First-principles data

Task: estimate the DFT-r2SCAN result for Cu2MnAlSe4 [I-4].
Answer: vibrational free energy at 50 K 30 meV per atom, vibrational free energy at 100 K 25 meV per atom, vibrational free energy at 200 K 4 meV per atom, vibrational free energy at 298 K -27 meV per atom, vibrational free energy at 600 K -167 meV per atom and vibrational free energy at 1000 K -412 meV per atom

Q: What does DFT-r2SCAN give for SrAl2C2 [P-3m1]?
A: The vibrational free energy at 50 K is 70 meV per atom, the vibrational free energy at 100 K is 69 meV per atom, the vibrational free energy at 200 K is 62 meV per atom, the vibrational free energy at 298 K is 48 meV per atom, the vibrational free energy at 600 K is -30 meV per atom and the vibrational free energy at 1000 K is -189 meV per atom.

Q: What does DFT-r2SCAN give for full-Heusler Fe2MnSi?
A: The vibrational free energy at 50 K is 50 meV per atom, the vibrational free energy at 100 K is 49 meV per atom, the vibrational free energy at 200 K is 40 meV per atom, the vibrational free energy at 298 K is 22 meV per atom, the vibrational free energy at 600 K is -73 meV per atom and the vibrational free energy at 1000 K is -257 meV per atom.

Q: What does r2SCAN+U give for LiSrNiF6 [P-31c]?
A: The vibrational free energy at 50 K is 50 meV per atom, the vibrational free energy at 100 K is 47 meV per atom, the vibrational free energy at 200 K is 35 meV per atom, the vibrational free energy at 298 K is 13 meV per atom, the vibrational free energy at 600 K is -93 meV per atom and the vibrational free energy at 1000 K is -290 meV per atom.